Calculated properties

Li4HgCd3S6 (P42cm) / r2SCAN+rVV10 / formation energy -1.0 eV/atom
Co₅GeRh₆ (No. 164), (0001) slab / r2SCAN / surface formation energy 1.7 J/m²
ordered BaGe₂.₅Si₁.₅O₉ (No. 174) / r2SCAN / optical dielectric constant calculated with r2SCAN 2.95
Ba₄CdInPt₄Zn₂ (No. 16) / r2SCAN / formation energy -0.7 eV/atom
niobium gallium carbide MAX phase, (10-10) slab / r2SCAN / work function φ 4.1 eV
MnFeGe (P-3m1) / r2SCAN / net spin moment 0.6 μB per atom
LaBi2Cu3O3S3 (Pmmn), (012) surface / r2SCAN / ionization energy 3.8 eV
La4Si4O13 (P-1) / r2SCAN / bulk modulus B0 101 GPa
Mg16ThSi7O32 (P-43m) / r2SCAN0 / calculated band gap 7.8 eV
SSeSi (No. 14) / r2SCAN+rVV10 / net spin moment 0.0 μB per atom
Na₃Se₄V (No. 19) / r2SCAN+rVV10 / ρ 3.66 g/cm3 / decomposition energy ΔEd (compound minus competing phases) 10 meV per atom / cohesive energy per atom 3.46 eV/atom
BBe₆Cl₃F₁₂ (No. 166), (0001) slab / r2SCAN / surface formation energy 0.4 J/m²
Pd3IrTe4 (P-3m1), (10-14) surface / r2SCAN / surface formation energy 0.5 J/m²
L12 PdCu3 (Pm-3m), (111) surface / RPBE (remark: on (111), next to Cu and Pd) / dissociative chemisorption energy of H₂ with fragments on neighbouring sites at the RPBE level -0.28 eV
ordered CuI₀.₅Br₁.₅ (No. 44) / r2SCAN / ρ 4.40 g/cm3 / decomposition energy ΔEd (compound minus competing phases) 84 meV per atom / cohesive energy per atom 2.47 eV/atom / DOS at EF 0.80 per eV per atom
CuLa₂O₆ (No. 2), (101) slab / r2SCAN+U+rVV10 (remark: may be polar) / surface formation energy 1.4 J/m²
B₂O₆Te (No. 148) / r2SCAN / net spin moment 0.0 μB per atom
TiAs (titanium arsenide) (No. 194) / r2SCAN / modulus of elasticity in shear 80 GPa / Young's modulus of elasticity 197 GPa
Mn₂N₃Si (No. 36) / r2SCAN / maximum local magnetic moment 3.50 μB / spontaneous magnetization 0.00 T / Fermi-level spin polarization magnitude 0.00 % / energetic preference for ferromagnetism over the lowest-lying alternative ordering -249 meV per magnetic atom
LiFeO₂ (lithium iron(III) oxide) (No. 12) / HSE06 / calculated minimum direct energy gap 3.23 eV / ρ 4.28 g/cm3 / decomposition energy ΔEd (compound minus competing phases) 49 meV per atom; vs experiment: LiFeO2 (cubic, Fm-3m): density 4.368 g/cm³ (single crystal)
Be₁₂GeSe₁₆Zn₃ (No. 217) / r2SCANh / formation energy -0.8 eV/atom
O₂RbSc₂Sn (No. 164), (0001) slab / r2SCAN / surface formation energy 0.5 J/m²
CsAuUSe3 (Cmcm) / r2SCAN+rVV10, with faces that PET-OMat relaxed and DFT didn't / energy of formation for a particle size of 5 nm, from surface slabs optimised solely by an ML potential -1.203 eV/atom
Cs₁₂O₃Te₂ (No. 6) / r2SCAN / V/N 53 Å3/atom
AsIn₂O₈V (No. 38), v_O⁰ / B3LYP / total magnetic moment change ΔM upon vacancy formation 0.00 μB
BaNi2P4 (Immm), (211) surface, no spin / r2SCAN / surface formation energy 0.7 J/m²
GaSb3S6 (P21/m) / r2SCAN+rVV10 / ρ 4.08 g/cm3 / decomposition energy ΔEd (compound minus competing phases) 50 meV per atom / cohesive energy per atom 3.36 eV/atom; vs experiment: GaSb3S6 (amorphous): density 4.038 g/cm³
F₂ORu (No. 9) / r2SCAN / modulus of elasticity in shear 48 GPa / Young's modulus of elasticity 115 GPa
monoclinic scandium oxyfluoride (No. 14) / r2SCAN / ρ 3.87 g/cm3 / decomposition energy ΔEd (compound minus competing phases) -28 meV per atom / cohesive energy per atom 6.66 eV/atom
Ba₂CdO₃ (No. 36) / r2SCAN / calculated minimum direct energy gap 2.23 eV / calculated band gap in the presence of spin-orbit coupling 2.09 eV
enargite-type Cu₃S₄Sb / r2SCAN / net spin moment 0.0 μB per atom
FeNi2Zn (I4/mmm), (213) surface / r2SCAN / surface formation energy 2.2 J/m²